Calculated properties

PBEsol run on tantalum tungsten nitride TaW4N5 (P-6m2), neutral Ta on the W site (site 2 of 2), 40-atom supercell, elemental reference states finished: defect formation energy = -2.15 eV